r2SCAN meta-GGA predicts that hexagonal Al₂GaMg₆ (P-62m) has a mean atomic volume of 20.1 Å^3/atom.
HSE06 hybrid DFT predicts that tetragonal Ba₄Bi₂O (I4mm) has a calculated band-gap energy of 1.07 eV.
PBE0 predicts that monoclinic AlO₆RbSi₂ (Cc) has a PBE0 band gap of 7.33 eV.
r2SCAN meta-GGA predicts that monoclinic GaRuY₄ (P2₁/m) has a √⟨v_F²⟩ of 2.43 10⁵ m/s.
r2SCAN meta-GGA gives rhombohedral Li₆PbSi (R-3m) a total magnetic moment per atom of 0.00 μB per atom.
r2SCAN meta-GGA predicts that hexagonal AlGa₂SiY₂ (P-6m2) has an E_form of -0.72 eV/atom.
r2SCAN+rVV10 gives tetragonal NaO₇Ta₃ (I-4m2) a mean atomic volume of 11.9 Å^3/atom.
r2SCAN, of the electrons alone, at long wavelengths predicts that monoclinic HfNa₂Se₃ (C2/m) has a n_max − n_min of 0.378 and a n of 2.480.
r2SCAN meta-GGA predicts that cubic BRh₃Zr (Pm-3m) has a total magnetic moment per atom of 0.00 μB per atom.
r2SCAN+rVV10 predicts that Li4Tl2BeCl12 (P1) (remark: without LO-TO splitting) has a highest Γ-point phonon frequency of 520 cm-1.
r2SCAN meta-GGA predicts that triclinic As₃H₇O₁₈SiTa₂ (P1) has a low-frequency dielectric constant of 11.7.
Boltzmann equation in r2SCAN+rVV10 predicts that LaLuO2Te (P4/nmm) (temperature: 300) has a Tr(κL)/3 at 300 K from DFT (r2SCAN) and the Boltzmann transport equation of 4.60 W m-1 K-1.
r2SCAN meta-GGA predicts that orthorhombic Cl₃CsZn (Immm) has an E_form of -1.78 eV/atom.
r2SCAN meta-GGA gives triclinic F₂₃Hg₆Na₃Sn₄ (P1) an E_form of -2.33 eV/atom.
r2SCAN meta-GGA predicts that rhombohedral CaHfO₃ (calcium hafnate) (R3c) has a total magnetic moment per atom of 0.00 μB per atom.
GGA-PBEsol gives hexagonal Cu₂Pd₃Sr (P6/mmm) a calculated band-gap energy of 0.00 eV.
r2SCAN+rVV10 predicts that trigonal Cl₄Hf₃N₂Ti (P3m1) has a total magnetic moment per atom of 0.00 μB per atom.
r2SCAN meta-GGA predicts that tetragonal Li₅NaSn₂ (I4₁/amd) has a smallest principal value of ħω_p of 5.08 eV, a solar absorption efficiency of a flat surface of 38 %, a plasmonic FOM (−Re ε/Im ε) at 633 nm of 0.90, a reflectance at 633 nm of 43 %, a polarization contrast in reflectance at 633 nm of 3 points and a ratio of the two largest principal plasma energies (smaller/larger) of 0.98.
HSE06+D3 predicts that Bi2TeS2 (R3m) has a calculated minimum direct band gap of 1.08 eV, a calculated density of 7.38 g/cm³ and an energy above the lowest-energy combination of other phases of 27 meV per atom.
r2SCAN meta-GGA predicts that hexagonal As₂Ca₄Ga₂S₃ (P6₃/mmc) has a frequency of the highest optical mode at q = 0 neglecting LO–TO splitting of 349 cm-1, a position of the strongest IR band of 230 cm-1, a strength of the most intense infrared absorption line normalised to the summed strength of all lines of 43 %, an IR intensity of the strongest mode of 2018 km/mol per formula unit and a total IR intensity per unit volume of 18.58 km/mol per Å³.
r2SCAN meta-GGA gives monoclinic BiPO₄ (bismuth phosphate) (P2₁/m) a calculated density of 6.19 g/cm³, an energy above the lowest-energy combination of other phases of -90 meV per atom and an atomisation energy per atom of 4.93 eV/atom. Experimentally, it has a density of 6.323 g/cm³.
r2SCAN meta-GGA gives CuZn2GaS4 (I-42m) an electronic dielectric permittivity εel (r2SCAN meta-GGA) of 6.30.
r2SCAN, of the electrons alone, at long wavelengths predicts that TlYTe2 (R-3m) has a n_max − n_min of 0.098 and a n of 2.980.
r2SCAN meta-GGA predicts that Ca2AlNbO6 (P21/c) has a total magnetic moment per atom of 0.00 μB per atom.